Relaxed structures from a DFT study of Ni on W's site at the ⟨100⟩ edge dislocation in W (Im-3m)

They can include metastable forms and reference structures, such as a clean host or a free molecule. Learned potentials proposed many of the starting structures, and made any amorphous part.

The defect in the dipole's cell (NiW587), relaxed in PBEsol with the first 382 atoms held:
588
Lattice="33.445 0 0 0.0809 31.2054 2.2307 0 0 8.9226" pbc="T T T"
W 15.821 0.064 2.232
W 12.425 0.322 2.232
W 24.232 1.835 2.231
W 20.968 1.888 2.232
W 27.504 1.912 2.231
W 30.802 2.045 2.232
W 17.658 2.068 2.232
W 0.664 2.185 2.232
W 3.999 2.333 2.232
W 14.274 2.309 2.232
W 7.396 2.539 2.232
W 10.779 2.627 2.232
W 22.636 4.068 2.231
W 25.859 4.076 2.231
W 19.402 4.161 2.232
W 29.096 4.163 2.231
W 16.137 4.323 2.232
W 32.348 4.284 2.231
W 2.171 4.414 2.232
W 12.809 4.541 2.233
W 5.481 4.56 2.232
W 8.957 4.834 2.232
W 21.084 6.326 2.231
W 24.266 6.288 2.231
W 27.449 6.329 2.231
W 17.896 6.437 2.232
W 30.641 6.422 2.231
W 0.392 6.541 2.232
W 14.69 6.59 2.232
W 3.595 6.667 2.232
W 11.393 6.681 2.233
W 6.807 6.814 2.232
W 22.718 8.534 2.231
W 25.854 8.534 2.232
W 19.59 8.608 2.232
W 28.993 8.598 2.231
W 16.487 8.743 2.232
W 32.126 8.707 2.232
W 1.792 8.837 2.232
W 13.454 8.913 2.232
W 4.85 8.987 2.232
W 7.802 9.185 2.233
W 10.563 9.183 2.232
W 21.205 10.814 2.231
W 24.3 10.77 2.231
W 27.401 10.803 2.231
W 18.135 10.932 2.232
W 30.495 10.9 2.231
W 0.12 11.032 2.232
W 15.109 11.109 2.232
W 3.159 11.185 2.232
W 12.132 11.34 2.232
W 6.156 11.366 2.233
W 9.147 11.52 2.232
W 22.769 13.034 2.231
W 25.846 13.027 2.231
W 19.71 13.134 2.232
W 28.918 13.105 2.231
W 31.969 13.237 2.232
W 16.683 13.304 2.232
W 13.679 13.516 2.232
W 21.245 15.331 2.231
W 24.306 15.262 2.231
W 27.367 15.314 2.231
W 30.408 15.446 2.232
W 18.22 15.505 2.232
W 15.21 15.702 2.232
W 22.773 17.513 2.232
W 25.827 17.508 2.231
W 28.854 17.647 2.232
W 19.751 17.691 2.232
W 16.747 17.902 2.232
W 24.283 19.686 2.232
W 27.274 19.84 2.231
W 21.297 19.866 2.232
W 18.321 20.097 2.232
W 22.867 22.024 2.232
W 25.628 22.022 2.231
W 19.975 22.294 2.232
W 16.943 22.464 2.232
W 26.622 24.393 2.232
W 22.036 24.525 2.231
W 18.74 24.617 2.232
W 24.471 26.372 2.232
W 27.949 26.646 2.232
W 20.621 26.665 2.232
W 17.293 26.883 2.232
W 22.651 28.58 2.232
W 26.033 28.667 2.232
W 19.156 28.898 2.232
W 29.43 28.874 2.232
W 15.771 29.138 2.232
W 24.314 30.817 2.231
W 21.004 30.885 2.232
W 27.634 30.936 2.232
W 17.608 31.142 2.232
W 30.98 31.095 2.232
W 14.101 0.205 4.463
W 22.601 1.844 4.462
W 25.863 1.861 4.462
W 19.317 1.969 4.462
W 29.15 1.976 4.462
W 32.454 2.115 4.462
W 15.971 2.182 4.463
W 2.324 2.257 4.463
W 5.684 2.424 4.463
W 12.457 2.529 4.462
W 9.075 2.605 4.463
W 21.022 4.102 4.462
W 24.245 4.059 4.462
W 27.475 4.113 4.462
W 17.77 4.238 4.462
W 30.719 4.221 4.462
W 0.532 4.348 4.462
W 14.488 4.428 4.463
W 3.808 4.481 4.462
W 7.179 4.674 4.463
W 10.594 4.912 4.462
W 22.674 6.297 4.462
W 25.855 6.3 4.462
W 19.489 6.374 4.462
W 29.042 6.37 4.462
W 16.29 6.512 4.463
W 32.237 6.48 4.462
W 1.988 6.603 4.462
W 5.187 6.731 4.463
W 13.061 6.655 4.463
W 8.479 6.904 4.462
W 24.284 8.525 4.462
W 21.151 8.563 4.462
W 27.423 8.559 4.462
W 30.56 8.65 4.462
W 18.032 8.67 4.462
W 0.24 8.77 4.463
W 14.951 8.826 4.463
W 3.329 8.908 4.463
W 11.968 9.009 4.462
W 6.335 9.067 4.464
W 9.197 9.36 4.463
W 22.75 10.782 4.462
W 25.85 10.777 4.462
W 28.95 10.845 4.462
W 19.666 10.865 4.462
W 16.614 11.014 4.463
W 32.033 10.962 4.462
W 1.644 11.107 4.463
W 13.614 11.212 4.463
W 4.661 11.273 4.463
W 7.637 11.475 4.463
W 10.658 11.481 4.463
W 24.307 13.019 4.462
W 21.236 13.073 4.462
W 27.384 13.057 4.462
W 18.192 13.211 4.462
W 30.446 13.166 4.462
W 0.043 13.313 4.463
W 15.179 13.408 4.463
W 12.176 13.619 4.463
W 22.773 15.28 4.462
W 25.84 15.273 4.462
W 19.729 15.409 4.462
W 28.889 15.375 4.462
W 16.715 15.603 4.463
W 24.299 17.484 4.462
W 21.254 17.587 4.462
W 27.344 17.567 4.462
W 18.251 17.799 4.463
W 22.772 19.725 4.462
W 25.793 19.731 4.462
W 28.769 19.934 4.463
W 19.815 19.994 4.463
W 16.815 20.193 4.462
W 24.233 21.846 4.462
W 27.095 22.14 4.462
W 21.462 22.197 4.463
W 18.479 22.38 4.463
W 24.951 24.303 4.463
W 28.242 24.476 4.462
W 20.368 24.551 4.462
W 17.139 24.695 4.463
W 22.834 26.295 4.463
W 26.25 26.533 4.463
W 18.942 26.778 4.462
W 24.354 28.601 4.462
W 20.972 28.678 4.463
W 27.746 28.783 4.462
W 17.459 29.025 4.463
W 22.663 30.819 4.462
W 25.969 30.86 4.463
W 19.329 31.001 4.462
W 29.31 31.017 4.463
W 15.821 0.064 6.694
W 12.425 0.322 6.694
W 24.232 1.835 6.693
W 20.968 1.888 6.693
W 27.504 1.912 6.693
W 30.802 2.045 6.693
W 17.658 2.068 6.693
W 0.664 2.185 6.693
W 3.999 2.333 6.693
W 14.274 2.309 6.694
W 7.396 2.539 6.694
W 10.779 2.627 6.694
W 22.636 4.068 6.693
W 25.859 4.076 6.693
W 19.402 4.161 6.693
W 29.096 4.163 6.693
W 16.137 4.323 6.693
W 32.348 4.284 6.693
W 2.171 4.414 6.693
W 12.809 4.541 6.694
W 5.481 4.56 6.694
W 8.957 4.834 6.694
W 21.084 6.326 6.693
W 24.266 6.288 6.693
W 27.449 6.329 6.693
W 17.896 6.437 6.693
W 30.641 6.422 6.693
W 0.392 6.541 6.693
W 14.69 6.59 6.693
W 3.595 6.667 6.693
W 11.393 6.681 6.694
W 6.807 6.814 6.693
W 22.718 8.534 6.693
W 25.854 8.534 6.693
W 19.59 8.608 6.693
W 28.993 8.598 6.693
W 16.487 8.743 6.693
W 32.126 8.707 6.693
W 1.792 8.837 6.693
W 13.454 8.913 6.693
W 4.85 8.987 6.694
W 7.802 9.185 6.694
W 10.563 9.183 6.694
W 21.205 10.814 6.693
W 24.3 10.77 6.692
W 27.401 10.803 6.693
W 18.135 10.932 6.693
W 30.495 10.9 6.693
W 0.12 11.032 6.693
W 15.109 11.109 6.693
W 3.159 11.185 6.693
W 12.132 11.34 6.693
W 6.156 11.366 6.694
W 9.147 11.52 6.694
W 22.769 13.034 6.693
W 25.846 13.027 6.693
W 19.71 13.134 6.693
W 28.918 13.105 6.693
W 31.969 13.237 6.693
W 16.683 13.304 6.693
W 13.679 13.516 6.694
W 21.245 15.331 6.693
W 24.306 15.262 6.693
W 27.367 15.314 6.692
W 30.408 15.446 6.693
W 18.22 15.505 6.693
W 15.21 15.702 6.693
W 22.773 17.513 6.693
W 25.827 17.508 6.693
W 28.854 17.647 6.693
W 19.751 17.691 6.693
W 16.747 17.902 6.693
W 24.283 19.686 6.693
W 27.274 19.84 6.693
W 21.297 19.866 6.693
W 18.321 20.097 6.693
W 22.867 22.024 6.693
W 25.628 22.022 6.692
W 19.975 22.294 6.693
W 16.943 22.464 6.693
W 26.622 24.393 6.693
W 22.036 24.525 6.692
W 18.74 24.617 6.693
W 24.471 26.372 6.693
W 27.949 26.646 6.693
W 20.621 26.665 6.693
W 17.293 26.883 6.693
W 22.651 28.58 6.693
W 26.033 28.667 6.693
W 19.156 28.898 6.693
W 29.43 28.874 6.694
W 15.771 29.138 6.694
W 24.314 30.817 6.693
W 21.004 30.885 6.693
W 27.634 30.936 6.693
W 17.608 31.142 6.693
W 30.98 31.095 6.693
W 14.101 0.205 8.925
W 22.601 1.844 8.924
W 25.863 1.861 8.924
W 19.317 1.969 8.924
W 29.15 1.976 8.924
W 32.454 2.115 8.924
W 15.971 2.182 8.924
W 2.324 2.257 8.924
W 5.684 2.424 8.925
W 12.457 2.529 8.924
W 9.075 2.605 8.925
W 21.022 4.102 8.924
W 24.245 4.059 8.924
W 27.475 4.113 8.924
W 17.77 4.238 8.924
W 30.719 4.221 8.924
W 0.532 4.348 8.924
W 14.488 4.428 8.925
W 3.808 4.481 8.924
W 7.179 4.674 8.924
W 10.594 4.912 8.924
W 22.674 6.297 8.924
W 25.855 6.3 8.924
W 19.489 6.374 8.924
W 29.042 6.37 8.923
W 16.29 6.512 8.924
W 32.237 6.48 8.924
W 1.988 6.603 8.924
W 5.187 6.731 8.925
W 13.061 6.655 8.925
W 8.479 6.904 8.924
W 24.284 8.525 8.924
W 21.151 8.563 8.924
W 27.423 8.559 8.924
W 30.56 8.65 8.924
W 18.032 8.67 8.924
W 0.24 8.77 8.924
W 14.951 8.826 8.924
W 3.329 8.908 8.924
W 11.968 9.009 8.924
W 6.335 9.067 8.925
W 9.196 9.36 8.925
W 22.75 10.782 8.924
W 25.85 10.777 8.924
W 28.95 10.845 8.924
W 19.666 10.865 8.924
W 16.614 11.014 8.925
W 32.033 10.962 8.924
W 1.644 11.107 8.925
W 13.614 11.212 8.924
W 4.661 11.273 8.925
W 7.637 11.475 8.925
W 10.658 11.481 8.925
W 24.307 13.019 8.924
W 21.236 13.073 8.924
W 27.384 13.057 8.924
W 18.192 13.211 8.924
W 30.446 13.166 8.924
W 0.043 13.313 8.925
W 15.179 13.408 8.924
W 12.176 13.619 8.925
W 22.773 15.28 8.924
W 25.84 15.273 8.924
W 19.729 15.409 8.924
W 28.889 15.375 8.924
W 16.715 15.603 8.924
W 24.299 17.484 8.923
W 21.254 17.587 8.923
W 27.344 17.567 8.923
W 18.251 17.799 8.923
W 22.772 19.725 8.923
W 25.793 19.731 8.923
W 28.769 19.934 8.923
W 19.815 19.994 8.923
W 16.815 20.193 8.923
W 24.233 21.846 8.923
W 27.095 22.14 8.923
W 21.462 22.197 8.924
W 18.479 22.38 8.923
W 24.951 24.303 8.924
W 28.242 24.476 8.923
W 20.368 24.551 8.923
W 17.139 24.695 8.923
W 22.834 26.295 8.924
W 26.25 26.533 8.923
W 18.942 26.778 8.923
W 24.354 28.601 8.923
W 20.972 28.678 8.924
W 27.746 28.783 8.923
W 17.459 29.025 8.923
W 22.663 30.819 8.923
W 25.969 30.86 8.923
W 19.329 31.001 8.923
W 29.31 31.017 8.923
W 2.45 0.111 2.232
W 5.795 0.268 2.232
W 9.115 0.388 2.232
W 1.558 13.394 2.232
W 4.577 13.561 2.233
W 7.603 13.7 2.233
W 10.656 13.696 2.232
W 33.438 15.604 2.232
W 3.022 15.762 2.233
W 6.063 15.896 2.232
W 9.124 15.947 2.233
W 12.184 15.877 2.232
W 31.874 17.816 2.232
W 1.464 17.974 2.232
W 4.514 18.105 2.232
W 13.717 18.075 2.232
W 7.581 18.183 2.232
W 10.657 18.177 2.232
W 30.272 20.022 2.231
W 33.314 20.176 2.233
W 2.942 20.31 2.235
W 15.293 20.276 2.231
W 9.122 20.442 2.235
W 12.22 20.395 2.233
W 28.58 22.219 2.233
W 31.641 22.37 2.231
W 1.309 22.499 2.233
W 4.443 22.609 2.232
W 13.836 22.599 2.231
W 7.567 22.673 2.233
W 10.705 22.673 2.233
W 29.835 24.54 2.231
W 33.042 24.664 2.232
W 2.795 24.779 2.235
W 15.532 24.769 2.231
W 9.156 24.914 2.235
W 12.341 24.879 2.233
W 31.261 26.791 2.232
W 1.086 26.919 2.232
W 4.336 27.04 2.231
W 14.025 27.045 2.232
W 7.568 27.127 2.232
W 10.789 27.134 2.232
W 32.766 29.021 2.232
W 2.629 29.159 2.232
W 5.925 29.29 2.231
W 12.46 29.318 2.232
W 9.196 29.369 2.232
W 6.028 20.429 2.253
W 5.98 24.849 2.259
W 0.784 0.035 4.463
W 4.12 0.187 4.462
W 7.459 0.344 4.462
W 10.765 0.386 4.463
W 3.068 13.475 4.463
W 6.086 13.641 4.463
W 9.131 13.724 4.463
W 31.924 15.525 4.463
W 1.508 15.685 4.463
W 4.542 15.835 4.463
W 13.699 15.799 4.463
W 7.589 15.938 4.463
W 10.655 15.93 4.463
W 30.363 17.733 4.462
W 33.388 17.895 4.462
W 2.984 18.039 4.463
W 15.237 17.997 4.462
W 12.192 18.135 4.463
W 6.045 18.156 4.463
W 9.121 18.189 4.463
W 31.789 20.102 4.462
W 1.404 20.246 4.463
W 13.76 20.344 4.462
W 4.489 20.369 4.462
W 7.569 20.437 4.463
W 10.673 20.427 4.463
W 30.105 22.298 4.462
W 33.206 22.437 4.462
W 15.395 22.537 4.463
W 2.915 22.557 4.463
W 12.262 22.643 4.463
Ni 6.002 22.658 4.459
W 9.1 22.679 4.462
W 31.445 24.602 4.463
W 1.199 24.723 4.463
W 4.392 24.832 4.464
W 13.936 24.832 4.462
W 7.568 24.901 4.463
W 10.749 24.907 4.463
W 29.622 26.726 4.462
W 32.901 26.857 4.463
W 2.712 26.983 4.463
W 15.658 26.968 4.463
W 5.954 27.085 4.463
W 9.184 27.147 4.463
W 12.405 27.103 4.463
W 31.107 28.949 4.462
W 0.978 29.088 4.463
W 4.281 29.226 4.462
W 14.11 29.236 4.463
W 7.563 29.341 4.463
W 10.826 29.361 4.463
W 32.648 31.169 4.462
W 2.451 0.11 6.693
W 5.795 0.268 6.694
W 9.114 0.387 6.694
W 1.558 13.394 6.694
W 4.577 13.561 6.693
W 7.603 13.7 6.694
W 10.656 13.695 6.694
W 33.438 15.604 6.694
W 3.022 15.762 6.693
W 6.063 15.896 6.695
W 9.124 15.947 6.693
W 12.184 15.876 6.694
W 31.874 17.816 6.693
W 1.464 17.974 6.693
W 4.514 18.104 6.694
W 13.717 18.074 6.693
W 7.581 18.183 6.694
W 10.657 18.177 6.694
W 30.272 20.022 6.693
W 33.314 20.176 6.692
W 2.942 20.31 6.691
W 15.293 20.276 6.693
W 6.029 20.428 6.673
W 9.122 20.441 6.69
W 12.22 20.395 6.692
W 28.58 22.219 6.692
W 31.641 22.37 6.694
W 1.309 22.499 6.692
W 4.444 22.609 6.693
W 13.836 22.599 6.694
W 7.568 22.672 6.692
W 10.705 22.673 6.692
W 29.835 24.54 6.694
W 33.042 24.664 6.693
W 2.796 24.779 6.691
W 5.98 24.848 6.667
W 15.532 24.769 6.694
W 9.157 24.914 6.69
W 12.341 24.879 6.693
W 31.261 26.791 6.693
W 1.087 26.918 6.694
W 4.336 27.041 6.695
W 14.025 27.045 6.693
W 7.568 27.127 6.694
W 10.789 27.135 6.694
W 32.766 29.021 6.693
W 2.629 29.159 6.693
W 5.925 29.29 6.695
W 12.461 29.318 6.693
W 9.196 29.369 6.693
W 0.784 0.035 8.924
W 4.12 0.188 8.924
W 7.459 0.344 8.925
W 10.765 0.386 8.925
W 3.068 13.476 8.924
W 6.086 13.64 8.925
W 9.13 13.725 8.925
W 31.923 15.524 8.924
W 1.508 15.685 8.924
W 4.541 15.834 8.924
W 13.7 15.798 8.924
W 7.589 15.937 8.924
W 10.655 15.93 8.924
W 30.363 17.732 8.924
W 33.389 17.896 8.924
W 2.986 18.042 8.924
W 15.237 17.996 8.924
W 12.192 18.136 8.924
W 6.046 18.165 8.925
W 9.12 18.191 8.924
W 31.789 20.101 8.924
W 1.402 20.247 8.924
W 13.76 20.343 8.924
W 4.483 20.361 8.924
W 7.575 20.43 8.924
W 10.673 20.427 8.924
W 30.103 22.299 8.924
W 33.193 22.436 8.923
W 15.396 22.537 8.924
W 2.871 22.556 8.924
W 6.006 22.647 8.924
W 12.275 22.644 8.924
W 9.143 22.681 8.923
W 31.445 24.603 8.924
W 1.2 24.724 8.924
W 4.39 24.836 8.924
W 13.936 24.833 8.924
W 7.569 24.904 8.924
W 10.748 24.907 8.924
W 29.622 26.726 8.924
W 32.901 26.857 8.924
W 2.714 26.982 8.924
W 15.659 26.969 8.924
W 5.954 27.076 8.924
W 9.181 27.144 8.924
W 12.405 27.103 8.924
W 31.106 28.95 8.924
W 0.977 29.089 8.924
W 4.281 29.228 8.924
W 14.111 29.237 8.924
W 7.565 29.342 8.924
W 10.827 29.361 8.924
W 32.648 31.17 8.924

The defect in the perfect supercell (NiW251), relaxed in PBEsol with the first 46 atoms held:
252
Lattice="22.0824 0 0 11.0412 20.0759 0 0 0 8.9226" pbc="T T T"
W 11.041 2.231 0
W 11.041 6.692 0
W 6.309 8.923 0
W 9.464 8.923 0
W 12.619 8.923 0
W 15.773 8.923 0
W 20.505 11.153 0
W 23.66 11.153 0
W 22.082 13.384 0
W 22.082 17.845 0
W 11.041 0 2.231
W 11.041 4.461 2.231
W 9.464 6.692 2.231
W 12.619 6.692 2.231
W 7.887 8.923 2.231
W 11.041 8.923 2.231
W 14.196 8.923 2.231
W 18.928 11.153 2.231
W 22.082 11.153 2.231
W 25.237 11.153 2.231
W 20.505 13.384 2.231
W 23.66 13.384 2.231
W 22.082 15.615 2.231
W 11.041 2.231 4.461
W 11.041 6.692 4.461
W 6.309 8.923 4.461
W 9.464 8.923 4.461
W 12.619 8.923 4.461
W 15.773 8.923 4.461
W 20.505 11.153 4.461
W 23.66 11.153 4.461
W 22.082 13.384 4.461
W 22.082 17.845 4.461
W 11.041 0 6.692
W 11.041 4.461 6.692
W 9.464 6.692 6.692
W 12.619 6.692 6.692
W 7.887 8.923 6.692
W 11.041 8.923 6.692
W 14.196 8.923 6.692
W 18.928 11.153 6.692
W 22.082 11.153 6.692
W 25.237 11.153 6.692
W 20.505 13.384 6.692
W 23.66 13.384 6.692
W 22.082 15.615 6.692
W 12.62 0 0.001
W 15.786 0 0
W 18.967 -0.001 0.001
W 1.571 2.226 0
W 4.728 2.228 0
W 7.884 2.229 0
W 14.198 2.229 0
W 6.307 4.461 0
W 9.463 4.461 0
W 12.62 4.461 0
W 15.775 4.46 0
W 18.929 4.46 0
W 22.082 4.453 0
W 4.73 6.69 0
W 7.885 6.691 0
W 14.197 6.691 0
W 17.352 6.689 0
W 20.506 6.686 0
W 23.657 6.687 0
W 18.928 8.922 -0.001
W 22.082 8.921 0
W 25.237 8.922 0
W 7.887 11.155 0
W 11.041 11.155 0
W 14.196 11.155 0
W 17.35 11.153 0
W 26.815 11.154 0.001
W 9.466 13.39 0
W 12.617 13.39 -0.001
W 15.771 13.387 -0.001
W 18.926 13.385 0
W 25.238 13.385 0
W 28.394 13.387 0
W 14.194 15.616 -0.001
W 17.348 15.616 -0.001
W 20.504 15.615 0
W 23.66 15.615 0
W 26.816 15.616 0
W 29.97 15.617 0
W 15.767 17.849 0
W 18.925 17.848 0
W 25.239 17.848 -0.001
W 12.612 17.856 0.001
Ni 11.039 20.069 -0.001
W 1.572 0.001 2.226
W 4.727 0 2.229
W 7.884 0 2.231
W 14.198 0 2.232
W 17.354 0 2.23
W 20.51 0.002 2.231
W 3.149 2.227 2.227
W 6.306 2.229 2.229
W 9.463 2.23 2.231
W 12.62 2.231 2.231
W 15.777 2.229 2.231
W 18.935 2.227 2.228
W 22.082 2.203 2.206
W 4.728 4.458 2.23
W 7.885 4.461 2.231
W 14.198 4.46 2.23
W 17.354 4.457 2.231
W 20.507 4.456 2.231
W 23.657 4.458 2.231
W 6.309 6.692 2.231
W 15.774 6.692 2.231
W 18.928 6.69 2.23
W 22.082 6.688 2.231
W 25.236 6.69 2.229
W 17.352 8.92 2.231
W 20.505 8.92 2.23
W 23.659 8.92 2.23
W 26.813 8.922 2.231
W 6.311 11.156 2.23
W 9.465 11.156 2.23
W 12.618 11.156 2.23
W 15.772 11.156 2.231
W 7.888 13.387 2.23
W 11.041 13.389 2.231
W 14.195 13.387 2.23
W 17.35 13.384 2.23
W 26.815 13.385 2.231
W 9.467 15.619 2.231
W 12.616 15.622 2.23
W 15.769 15.619 2.23
W 18.926 15.616 2.23
W 25.239 15.616 2.23
W 28.395 15.62 2.231
W 17.348 17.846 2.229
W 20.504 17.846 2.23
W 23.66 17.846 2.231
W 26.817 17.847 2.23
W 11.04 17.875 2.205
W 14.19 17.851 2.227
W 29.976 17.85 2.228
W 0 0.001 4.46
W 3.153 0.001 4.461
W 6.306 0 4.459
W 9.462 0 4.461
W 12.62 0 4.462
W 15.776 0 4.463
W 18.93 0 4.461
W 1.574 2.23 4.46
W 4.726 2.229 4.46
W 7.883 2.231 4.461
W 14.199 2.23 4.461
W 17.357 2.228 4.462
W 20.509 2.229 4.462
W 22.082 4.446 4.461
W 3.152 4.458 4.461
W 6.307 4.46 4.46
W 9.463 4.461 4.461
W 12.619 4.461 4.462
W 15.775 4.46 4.462
W 18.93 4.459 4.461
W 4.731 6.69 4.461
W 7.886 6.692 4.462
W 14.197 6.692 4.461
W 17.352 6.689 4.461
W 20.506 6.688 4.461
W 23.658 6.689 4.461
W 18.928 8.921 4.461
W 22.082 8.921 4.461
W 25.236 8.921 4.461
W 7.888 11.156 4.461
W 11.042 11.155 4.461
W 14.195 11.155 4.461
W 17.35 11.154 4.461
W 26.815 11.155 4.462
W 9.465 13.388 4.461
W 12.618 13.389 4.461
W 15.772 13.388 4.461
W 18.927 13.384 4.461
W 25.238 13.385 4.461
W 28.393 13.387 4.461
W 11.042 15.631 4.46
W 14.193 15.618 4.46
W 17.348 15.616 4.461
W 20.504 15.615 4.461
W 23.66 15.615 4.462
W 26.816 15.617 4.462
W 29.972 15.619 4.461
W 12.615 17.848 4.459
W 15.767 17.849 4.46
W 18.924 17.846 4.461
W 25.24 17.846 4.461
W 28.398 17.848 4.462
W 31.549 17.847 4.461
W 1.572 0 6.69
W 4.728 0.001 6.692
W 7.884 0 6.691
W 14.198 0 6.692
W 17.355 0 6.693
W 20.511 0.001 6.694
W 3.148 2.227 6.694
W 6.306 2.229 6.692
W 9.463 2.231 6.692
W 12.619 2.23 6.692
W 15.776 2.23 6.693
W 18.934 2.226 6.694
W 22.084 2.203 6.716
W 4.728 4.457 6.691
W 7.885 4.46 6.692
W 14.198 4.46 6.692
W 17.354 4.457 6.692
W 20.508 4.455 6.692
W 23.657 4.458 6.691
W 6.309 6.692 6.692
W 15.774 6.692 6.692
W 18.929 6.69 6.692
W 22.082 6.688 6.691
W 25.236 6.69 6.692
W 17.351 8.921 6.692
W 20.505 8.92 6.692
W 23.659 8.92 6.692
W 26.813 8.921 6.692
W 6.311 11.155 6.692
W 9.465 11.156 6.692
W 12.618 11.156 6.692
W 15.772 11.156 6.692
W 7.888 13.387 6.693
W 11.042 13.389 6.691
W 14.195 13.387 6.692
W 17.35 13.384 6.692
W 26.815 13.385 6.692
W 9.467 15.619 6.691
W 12.616 15.621 6.691
W 15.769 15.62 6.691
W 18.925 15.616 6.692
W 25.238 15.616 6.692
W 28.395 15.619 6.692
W 17.347 17.847 6.692
W 20.504 17.846 6.691
W 23.66 17.846 6.692
W 26.817 17.847 6.693
W 11.041 17.875 6.715
W 14.189 17.85 6.693
W 29.975 17.85 6.694
W 3.115 0.002 8.92
W 6.296 0 8.921
W 9.462 0 8.921
W 17.357 2.228 8.922
W 20.513 2.22 8.921
W 3.153 4.46 8.922
W 11.041 15.624 8.922
W 28.396 17.848 8.922
W 31.551 17.85 8.92
